DFT results

| Compound | Case | Functional | Result |
|---|---|---|---|
| gaseous SiCl2(CH2CH2CH3)(cyclo[NSiH2NHSiH2]) | - | ωB97X-D3(BJ) | dipole moment 2.85 D |
| gaseous InCl2(acac) | acac: acetylacetonato | PBE0-D3(BJ) | dipole moment 6.13 D; HOMO energy -7.66 eV; calculated HOMO-LUMO gap 5.48 eV; zero-point energy 302.0 kJ/mol; standard entropy at 298 K 476 J/(mol K); harmonic wavenumber of the strongest infrared band 1642 cm-1 |
| isolated H⁰–V⁰ atom pair | lowest electronic state found, positive if the V end is positive | scalar-relativistic r²SCAN | dipole moment (0.25 Å apart) 0.07 D; dipole moment (0.3 Å apart) 0.11 D; dipole moment (0.35 Å apart) 0.21 D; dipole moment (0.4 Å apart) 0.34 D; dipole moment (0.45 Å apart) 0.50 D; dipole moment (0.5 Å apart) 0.65 D |
| isolated H⁰–Pb⁰ atom pair | lowest electronic state found, positive if the Pb end is positive | scalar-relativistic r²SCAN | dipole moment (0.7 Å apart) -0.34 D; dipole moment (0.8 Å apart) -0.47 D; dipole moment (0.9 Å apart) -1.47 D; dipole moment (1 Å apart) -1.48 D; dipole moment (1.1 Å apart) -1.35 D; dipole moment (1.2 Å apart) -1.12 D |
| gaseous MoO2Me | name: methyldioxomolybdenum | ωB97M-V without VV10//ωB97X-D3(BJ) | dipole moment 3.75 D |
| gaseous MnBr(CO)5 | - | PBE0-D3(BJ) | dipole moment 3.02 D; HOMO energy -7.32 eV; calculated HOMO-LUMO gap 5.09 eV; zero-point energy 117.7 kJ/mol; standard entropy at 298 K 471 J/(mol K); harmonic wavenumber of the strongest infrared band 2156 cm-1 |
| gaseous CFCl2I | name: dichlorofluoroiodomethane | ωB97M-V without VV10//ωB97X-D3(BJ) | dipole moment 0.74 D |
| gaseous MoO(SiHCl2)Cl3 | - | ωB97X-D3(BJ) | dipole moment 0.39 D |
| gaseous NbHI4 | - | ωB97X-D3(BJ) | dipole moment 0.61 D |
| gaseous Sc(HCOO)Br2 | - | ωB97X-D3(BJ) | dipole moment 3.30 D |
| gaseous AlH2(tBu) | name: (tert-butyl)dihydridoaluminium | ωB97M-V without VV10//ωB97X-D3(BJ) | dipole moment 0.67 D |
| isolated Si⁰–Ru⁰ atom pair | lowest electronic state found, positive if the Ru end is positive | scalar-relativistic r²SCAN | dipole moment (0.2 Å apart) -0.81 D; dipole moment (0.25 Å apart) -1.93 D; dipole moment (0.3 Å apart) -2.83 D; dipole moment (0.35 Å apart) -3.61 D; dipole moment (0.4 Å apart) -1.79 D; dipole moment (0.45 Å apart) -1.73 D |